Calculated properties

According to r2SCAN, the (30-31) gamma-molybdenum monocarbide surface has an E_surf of 3.5 J m⁻².
At the r²SCAN+U level, barium copper niobium fluoride (Ba2Cu2NbF12) in P-1, no. 2 (remark: the magnetic order is undecided) shows a largest local moment of 0.69 μB and a volume magnetization μ_0M of 0.05 T.
According to r2SCAN, a (11-20) slab of zirconium nickel antimonide (Zr5NiSb3) in P63/mcm, no. 193 (nonmagnetic calculation) has a work function Φ of 4.0 eV.
At the r2SCAN level, GdMgSn intermetallic in I4/mmm, no. 139 shows a net magnetization of 0.0 Bohr magnetons per atom.